First-principles data

At the r2SCAN level, Ta substituting for Al at the Σ5 (310)[001] symmetric tilt grain boundary in RuAl with the CsCl structure (lowest-energy site, one solute atom per 0.84 nm²) shows a shortest Ta-Ru distance from the solute of 2.58 Å, a shortest Ta-Al distance from the solute of 2.84 Å, a Bader charge of the Ta solute of 1.42 e and a Voronoi volume of the Ta solute of 13.9 Å³. According to RPBE//r2SCAN+rVV10, the reaction Si3H8(g) → SiH(SiH3)2* + H* (dissociative adsorption; SiH(SiH3)2 goes to the Ge atom and H to the Si atom) at the two atoms of one dimer (bare Si and bare Ge) on hydrogen-passivated (2×1) reconstruction of the silicon (001) surface, outside the reaction site (A = 2.36 nm² per surface cell) (remark: not checked against measurements) has an adsorption energy before reaction (negative if bound) of 0.14 eV and a reaction energy (from the separated reactants to the product) of -1.32 eV. According to RPBE-D3//r2SCAN+rVV10, SiF4 adsorbed on fluorinated monoclinic HfO2(-111), with 18.3 F per nm² (coverage 0.76 per nm², intact) (remark: not checked against measurements; the surface is metastable, as it has a lower form) has an adsorption energy (negative if bound) of -0.12 eV. At the ωB97M-V//ωB97X-D3(BJ) level, the dissociation of SnH2(OH)2 into SnH(OH)2 and H in the gas phase (remark: not checked against measurements) shows a bond dissociation energy at 0 K of 3.08 eV. According to harmonic transition-state theory on rev-vdW-DF2, the reaction of Co(tmeda)Cl2* with AlCl2* to form Co(tmeda)Cl* and AlCl3* on Al/Co-terminated CoAl(110) (tmeda: tetramethylethylenediamine) (remark: this method missed its lab check on barriers; a lower minimum lies just before the saddle; only an estimate, as no saddle converged) has a log10 of the forward rate constant in s⁻¹ (200 °C, per site at unit coverages) of 13.0, a log10 of the forward rate constant in s⁻¹ (300 °C, per site at unit coverages) of 13.1 and a log10 of the forward rate constant in s⁻¹ (400 °C, per site at unit coverages) of 13.0. At the r2SCAN molecular dynamics level, the recoil ejection of TiO from the surface of initially bare TiN(100), then modified (added O: 2.8 per nm²) (kick along the outward normal to the group TiO as a whole, which has 5 Ti-N bonds to the surface and whose Ti lies 1.65 Å below the highest atom, 0.71 nm² cell at 0 K, one trajectory after a recoil of 7.482 eV) shows a force pulling the TiO back (at 12.71 fs) of 3.62 eV/Å, a force pulling the TiO back (at 23.52 fs) of 4.15 eV/Å, a force pulling the TiO back (at 39.5 fs) of 3.29 eV/Å, a force pulling the TiO back (at 59.15 fs) of 1.95 eV/Å, a force pulling the TiO back (at 90.02 fs) of 0.96 eV/Å and a force pulling the TiO back (at 132.13 fs) of 0.47 eV/Å. At the r2SCAN+rVV10 level, polar orthorhombic (Pca21) HfO2 with Mg on 3.12% of the cation sites and compensating vacancies on 1.56% of the O sites ((111) film at +1% biaxial strain, one quasi-random Hf31MgO63 cell, uniform polarization reversal with oxygen crossing the cation planes, through Pbcm) (remark: not checked against measurements) shows a switching barrier of 166.2 meV per formula unit, an energy of the reversed state relative to the start, with the dopants left in place of -0.6 meV per formula unit, a spontaneous polarization (half the charge switched along c) of 68.2 μC/cm² and a spontaneous polarization (normal to the film) of 39.3 μC/cm². At the r2SCAN-D4//ωB97X-D3(BJ) level, electron-impact dissociative attachment of GeHI2 gas forming GeI2 and H⁻ (remark: not checked against measurements) shows a thermochemical threshold energy at 0 K of 0.91 eV.